With ωB97M-V/SMD//B3LYP-D4 with no outer waters, we obtain for [Bi(SO4)(OH)(H2O)5](aq) (distorted pentagonal bipyramidal, singlet, ligand bound by 1 sulfuryl O; ligand, in any protonation state: sulfate) an IAO-derived charge on the bismuth atom of 1.76 e, a q_IAO(SO4 ligand) of -1.58 e, an average intrinsic atomic orbital (IAO) charge per coordinated water molecule of 0.08 e, an OH ligand charge (IAO) of -0.57 e and a highest IAO charge on any H atom of 0.429 e.